r2SCAN+D3(BJ) run on Ti₄SnGeAs₂Te₄ in I4̄2m finished: density of states N(E) averaged over approximately EF ± 0.4 eV = 0.492 states/eV per atom